V_O + 2 N (replacing 2 O beside the vacancy) near the a-InGaZnO4/a-SiO2 interface (model no. 2) (0.4 Å into the amorphous SiO2 from interface 1) was studied in TASK (remark: one site in one model; a metastable level in HSE06; the same calculation in HSE06 missed its lab check), where its thermodynamic charge-state transition energy (-1/-2) measured from the valence band top of amorphous InGaZnO4 equals 1.83 eV.